Q: What does r2SCAN+D3(BJ) give for Sb2SnSe5 [P1]?
A: The first-shell Sn bond distance (max.) is 2.564 Å.

Q: What does rVV10 give for monoclinic TiSnSe4 [C2/m] (biaxial ε_∥ = +1.2%, (100) plane)?
A: The first-shell Sn bond distance (max.) is 2.834 Å and the strain along the (100) plane normal is -1.580 %.

Task: estimate the r²SCAN result for orthorhombic K2Li2SnTe4 [Fmm2] (biaxial ε_∥ = +2.4%, (001) plane).
Answer: first-shell Sn bond distance (max.) 2.789 Å and strain along the (001) plane normal -0.734 %

Q: What does r2SCAN+rVV10 give for monoclinic Sn2Ge2SSe3 [Pm] (biaxial ε_∥ = +3%, (001) plane)?
A: The first-shell Sn bond distance (max.) is 2.757 Å and the strain along the (001) plane normal is -1.908 %.